RuPt3 (P4/mmm) was studied in PBEsol, where its density of states within about 0.2 eV of the Fermi level equals 1.296 states/eV per atom, its mean Fermi velocity equals 3.658 10⁵ m/s, its Drude plasma energy (mean over directions) equals 7.077 eV, its Drude plasma energy (in the basal plane) equals 7.573 eV, its Drude plasma energy (along c) equals 5.962 eV and its resistivity times mean free path, ρλ (mean over directions) equals 5.288 10⁻¹⁶ Ω m². ordered Sr0.5Ca0.5Br (R-3m) was studied in r2SCAN+D3(BJ), where its density of states within about 0.2 eV of the Fermi level equals 0.561 states/eV per atom and its mean Fermi velocity equals 3.197 10⁵ m/s. Within optB88-vdW, MgPt2In (I4/mmm) ((001) in-plane biaxial strain of +3%) is found to have a density of states within about 0.2 eV of the Fermi level of 0.486 states/eV per atom, a mean Fermi velocity of 6.770 10⁵ m/s, an energy relative to the unstrained cell of 4.139 meV/atom and a mean in-plane stress, positive in tension of 1.061 GPa. Within r2SCAN-L, Pt3Al (P-6m2) is found to have a density of states within about 0.2 eV of the Fermi level of 0.462 states/eV per atom. Within WC, Sc3C2 (P-3m1) is found to have a density of states within about 0.2 eV of the Fermi level of 0.455 states/eV per atom. Zr3Ga (Pm-3n) was studied in HSE06, where its density of states within about 0.2 eV of the Fermi level equals 0.881 states/eV per atom, its shear modulus (Hill average) equals 58.48 GPa, its Young's modulus (Hill average) equals 148.2 GPa, its elastic constant C11 equals 199.0 GPa, its elastic constant C12 equals 59.58 GPa and its elastic constant C44 equals 52.00 GPa. TiWAl (Cmcm) (keeping the VWAl lattice) was studied in optB88-vdW, where its density of states within about 0.2 eV of the Fermi level equals 0.767 states/eV per atom. MoFe2AlN (P4/mmm) was studied in LDA, where its density of states within about 0.2 eV of the Fermi level equals 0.642 states/eV per atom, its spin polarisation near the Fermi level equals -45.77 % and its largest spin moment on one atom equals 1.800 μB.